DFT results

Crystal  Case  Method  Remark  Result
gas-phase reaction Al(CH3CH(CH3)O)(CH3)2 + Si(OCH3)(OSiH3)3 → Al(OSi(OSiH3)3)(CH3CH(CH3)O)(CH3) + C2H6  second reactant: a molecular model of a methoxy group; surface modeled: silica  r2SCAN-D4//ωB97X-D3(BJ)  not checked against measurements; the new group bends back onto the metal, which a surface may not allow  enthalpy change from reactants to products at 298 K -225.1 kJ/mol
amorphous InGaZnO4 with a low mass density of 5.24 g cm⁻³  O atom (bonded to 2 In and 1 Ga at 1.84 to 2.25 Å), no defects, quench #2  HSE06 on r2SCAN geometries  such values missed their lab check; a learned potential made the glass  ¹⁷O NMR quadrupolar coupling parameter C_Q 4.24 MHz